| Compound | System | Theory | Remark | Result |
|---|---|---|---|---|
| m-HfO2(001)/a-SiO2 heterostructure | Si atom (bonded to 4 O at 1.59 to 1.69 Å; 5.5 Å from the defect's centre; 1.2 Å into the amorphous SiO2 from the interface) at interstitial H (charge +1; 0.4 Å into the amorphous SiO2 from the interface) in a stack | PBEsol ΔSCF on HSE06 geometries | atoms' shifts narrowly missed their lab check; one small model of the interface; the frozen core made Si's shifts 12% too large in test molecules | Si 2p chemical shift relative to the same atom in the absence of the defect 0.22 eV; Si 2p chemical shift due to initial-state effects, relative to the same atom in the defect-free system 0.22 eV; Si 2p ΔBE, final-state part (with defect minus without, same atom) 0.00 eV |
| non-crystalline Si3N4 with 4.3 surface NH2 and 4.3 surface NH per square nanometer | reaction Ru(cymene)(chd) → Ru(cymene)* + chd (Ru(cymene)(chd) = (1,3-cyclohexadiene)(p-cymene)ruthenium), 10 Pa gas pressure, 1.16 nm² cell | transition-state theory on HSE06-D3(BJ)//r2SCAN+rVV10 | r2SCAN+rVV10 missed its lab check on sticking probabilities; a lower path may exist; its edge-sharing tetrahedra may be unusually reactive; one patch of a glass that a learned potential made; the slab has a lower form; with estimated vibrations | base-10 logarithm of the unimolecular rate constant from the adsorbed state in s⁻¹ at 250 °C -15.6 |
| MoI3 adsorbed on the Mo(111) surface | - | rev-vdW-DF2 | - | adsorption-induced change in zero-point energy 0.02 eV; total net Bader charge summed over the adsorbate atoms -1.13 e; adsorbate-induced work function change, one adsorbate per 1.2 nm² -0.17 eV; upper end of the adsorbate's harmonic vibrational spectrum 213 cm-1 |
| hydroxylated α-cristobalite SiO2(101) with 4.9 single silanols per nm², after adsorption of 0.6 HF per nm² | periodic surface cell, 1.63 nm² in area | r2SCAN+rVV10 | - | Q_Bader (mean) of added H bound to 1 O 0.61 e; r(H-O), average bond length for added H atoms bonded to 1 O 0.969 Å |